DFT results

DFT (PBE) predicts that the (100) surface of HgCd2Te3 (space group I-4m2, no. 119) (4.7 Å slab) has a γ_surf of 0.13 J m-2.
WC gives the (100) surface of stishovite (silicon(IV) oxide) (space group P4_2/mnm, no. 136) (4.2 Å slab) an ionization energy of 8.76 eV. In experiments on SiO2 (amorphous), the ionisation energy is 9.4 eV.
DFT (PBE) predicts that hcp cobalt metal (space group P6_3/mmc, no. 194) has a total magnetic moment per atom of 1.56 μB/atom. When Co (P63/mmc) is measured, the saturation moment per atom is 1.7 μB (hcp).
DFT (r2SCAN) gives substitutional Bi on the Te site (Bi(Te)) (3-fold site) in a sheet of antimony tritelluride (Sb2Te3) (1 of 21 replaced) an a of 4.290 Å, a thickness excluding van der Waals radii of 7.610 Å, an avg. dopant–NN distance (3 neighbors) of 3.002 Å and a change in the in-plane area per atom of -0.211 %.
DFT (PBE) gives Pb6S5Se (space group C2/m, no. 12) an incompressibility of 52 GPa.
DFT (r2SCAN) predicts that substitutional As on the S site (As(S)) (site 4 of 4) in CrKP2S7 (space group C2, no. 5) (7.14% As-doped) has a calculated widest gap in the density of states around EF of 1.341 eV and a calculated HOMO-LUMO gap of 1.341 eV.
DFT (r2SCAN) predicts that InAlYN3 (space group P3m1, no. 156) has a mean atomic volume of 11.8 Å3/atom.
DFT-LDA gives substitutional W on the Ti site (W(Ti)) in TiHfN2 (space group P4/mmm, no. 123) (1 of 8 replaced) a N(E) within ~0.4 eV of EF of 0.388 states/eV per atom.
DFT-LDA predicts that zinc-blende aluminum monophosphide has a calculated widest gap in the density of states around EF of 1.502 eV and a calculated HOMO-LUMO gap of 1.502 eV. Experiment gives it a band gap of 2.43 eV.
WC predicts that HfLi2Na6O6 (space group P1, no. 1) (remark: doubtful: it includes the strain energy of another functional's geometry) has a ΔEf of -1.88 eV atom⁻¹.
DFT-LDA gives a neutral Zn-on-Al antisite defect (Zn(Al)) in AlZn2Ni3 (space group P4/mmm, no. 123) (24-atom cell, chemical potentials of the pure elements) (remark: doubtful: it includes the strain energy of another functional's geometry) an E_f of 0.85 eV.
DFT (PBE) predicts that In3Ni2 (space group P-3m1, no. 164) has an a of 4.432 Å, a c-axis lattice parameter of 5.371 Å, a volumetric mass density of 8.395 g/cc, a mean nearest-neighbour (NN) spacing of 2.661 Å and a shortest interatomic distance of 2.659 Å. Experiment gives it a = 4.39, c = 5.3 Å (δ', D5_13).
DFT (PBEsol) predicts that a thin (001)-oriented layer of indium monoiodide (InI) (around 12 Å in thickness) has a CBM depth below vacuum of 3.69 eV.
DFT-LDA gives the (001) surface of Al6Co (space group Immm, no. 71) (9.8 Å slab) a calculated band gap of 0.00 eV.
DFT (PBE) predicts that Pb substituting for In (site 1 of 3) in In3Al2As4Sb (space group P1) (1 in 9) (remark: doubtful: it includes the strain energy of another functional's geometry) has a substitution energy E_sub of 1.07 eV.
DFT (PBEsol) gives the (100) surface of WAlGaO6 (space group P-42_1m, no. 113) (6.9 Å slab) (remark: doubtful: it includes the strain energy of another functional's geometry) a γ_surf of 1.34 J m-2.
DFT (PBEsol) gives FeSi-type cobalt monosilicide an a of 4.385 Å, a volumetric mass density of 6.855 g/cc, a mean nearest-neighbour (NN) spacing of 2.297 Å and a shortest interatomic distance of 2.297 Å. Experimentally, it has a = 4.444 Å (B20) and a density of 6.6 g/cm³ (cubic).
PET-OMat-S (machine-learned potential) gives substitutional Ga on the Si site (Ga(Si)) (site 1 of 7) in GeSi7 (space group R3m, no. 160) (1 of 28 replaced) a substitution energy E_sub of 0.39 eV.
r2SCAN+D3(BJ) predicts that GaInS2 (space group Pmn2_1, no. 31) (remark: doubtful: it includes the strain energy of another functional's geometry) has a ΔEf of -0.74 eV atom⁻¹.
DFT (r2SCAN) gives the (010) surface of SnCu2Ag (space group P2_1/m, no. 11) (8.7 Å slab) a work function φ of 4.59 eV.
DFT-LDA gives a two-dimensional (2D) nanosheet of SnSSe (space group P3m1, no. 156) (4-layer-thick film) (remark: doubtful) an ionization energy of 6.39 eV.
DFT (PBEsol) gives zinc-blende SiGe (space group F-43m, no. 216) a calculated band gap of 0.47 eV. Experiment gives Si0.5Ge0.5 (alloy, amorphous) an optical gap of 1.45 eV (film, hydrogenated a-Si,Ge:H, about 50 at.% Ge, glow discharge, Tauc plot).
DFT (PBEsol) predicts that InAgAu (space group F-43m, no. 216) has a calculated band gap of 0.00 eV.
PBE+D3(BJ) predicts that a two-dimensional (2D) nanosheet of CdI2-type stannic selenide (5-layer-thick film) has a harmonic mean of the directional hole effective masses of 1.147 m0.